DFT results

| Crystal | Case | Theory | Remark | Stable charge state at the VBM of InAs [e] | q (EF at InAs CBM) [e] |
|---|---|---|---|---|---|
| In_As near the HfO2/In-terminated InAs(001) interface | 5.0 Å into the InAs from interface 2, the lower cation-terminated (001) face of InAs against HfO2, at a site bonded to 4 In | HSE06 hybrid DFT | one site in one model; shallow levels aren't counted | 1 | 0.00 |